Computed values

Within DFT (r2SCAN), a neutral In antisite on the Ga site (In_Ga) (site 1 of 6) in indium gallium antimonide (InGa6Sb7) (P1, #1) (28-site supercell, all Δμ = 0 relative to the elemental phases) is found to have a formation energy E_f of 0.08 eV.